According to HSE06 on r²SCAN geometries, heavily doped InP (F-43m) with 3.12% substitution of In by Be ([Be] = 6.1×10²⁰ cm⁻³) (periodic array of neutral dopants, at the undoped r2SCAN+rVV10 lattice, no spin-orbit coupling) (remark: this method missed its lab check) has a calculated shift in band-gap energy when the undoped host is given as many holes, balanced by a uniform negative background charge of -0.007 eV, a shift of the absorption edge to higher energy in the dopant-free host with the same number of holes in jellium of 0.332 eV, a m*_opt (undoped host + jellium, same hole concentration) of 0.495 m_e and an unscreened ħω_p (undoped host, same hole concentration in jellium) of 1.31 eV.

According to r²SCAN, a H–H defect pair (H_i–H_i) in θ-aluminium oxide (charge 0, Cs symmetry, local vibrational mode: the highest of 5, mainly a stretch of H-H) has a KE(H)/KE(mode) for one of the defect's two H atoms of 0.50 and a fraction of the mode's kinetic energy on the other of the two defect H atoms of 0.50.